First-principles data

At the rVV10 level, a two-dimensional (2D) nanosheet of B2 O6 U1 [C2] (1 ML) shows a cleavage energy of 0.4 J/m².